r2SCAN+rVV10 with HSE06 band edges gives single-layer WSe₂ on a Pb (111) electrode (remark: this method failed a lab check: a barrier's change between two contacts, against spectra) an electron barrier height of 0.529 eV and a hole barrier height of 1.22 eV. r2SCAN+rVV10 gives tetragonal Sn (101)/hexagonal SrAg₅ (0001), fit 4 a work of separation per unit area of 1.55 J/m^2, a minimum interfacial distance of 2.75 Å and a contact potential difference Φ(Sn) − Φ(SrAg₅) of 0.737 eV. r2SCAN+rVV10 with HSE06 band edges gives Fm-3m TiN(100) on P63/mmc CaIn2P2(0001) (remark: this method failed a lab check: a barrier's change between two metals on one substrate) an electron barrier height of 1.17 eV and a hole barrier height of -0.0273 eV. derived from HSE06 and from an estimate of the branch point (r2SCAN+rVV10) gives Ca₄As₂O in I4̄2d an EBP − E_VBM (shifted) of 0.979 eV. r2SCAN+rVV10 predicts that cubic TiN (100)/hexagonal Zr₂N₂S (0001) (remark: this method failed a lab check: work of separation) has a work of separation per unit area of 1.83 J/m^2. r2SCAN+rVV10 gives P42/mmc PtS(110) on P42/mnm SnO2(100) a work of separation per unit area of 1.30 J/m^2, a minimum interfacial distance of 2.11 Å and an interface dipole barrier of -0.629 eV. r2SCAN+rVV10 with HSE06 band edges predicts that orthorhombic Sr₂Ta₂O₇ (010)/tetragonal AlInAs₂ (100) [zincblende (110)] has a valence band offset (Sr₂Ta₂O₇ relative to AlInAs₂) of -4.08 eV and a conduction band offset (Sr₂Ta₂O₇ relative to AlInAs₂) of -1.12 eV. r2SCAN+rVV10 with HSE06 band edges gives a film of RuAl (110) on scheelite-structured LiYF₄ (112) an electron barrier height of 3.83 eV. HSE06 with r2SCAN's spin-orbit shift gives the CdCl₂/HfSe₂ vdW heterojunction a calculated band gap Eg of HfSe₂ of 1.13 eV and a calculated band gap Eg of CdCl₂ of 5.39 eV. HSE06 + SOC predicts that MgₓZn₁₋ₓO (x = 0.125)/Mg₀.₁₂₅Cd₀.₁₂₅Zn₀.₇₅O on GaN(0001) has a conduction band offset (Mg₀.₁₂₅Cd₀.₁₂₅Zn₀.₇₅O relative to Mg₀.₁₂₅Zn₀.₈₇₅O) of -0.343 eV, a calculated band gap Eg of Mg₀.₁₂₅Zn₀.₈₇₅O of 2.73 eV and a calculated band gap Eg of Mg₀.₁₂₅Cd₀.₁₂₅Zn₀.₇₅O of 2.38 eV. r2SCAN+rVV10 predicts that rhombohedral Al₂O₃ (0001)/cubic GaAs (111)B has a work of separation per unit area of 1.62 J/m^2, a minimum interfacial distance of 1.89 Å and an interface dipole barrier of -0.823 eV. r2SCAN with HSE06 band edges predicts that the interface between CoSi₂ and ZnS (110) (remark: this method failed a lab check: a barrier's change between two contacts on one III–V crystal; this method failed a lab check: a barrier's change between two nitrides or other such compounds on Si or Ge) has an electron barrier height of 1.52 eV and a hole barrier height of 1.84 eV.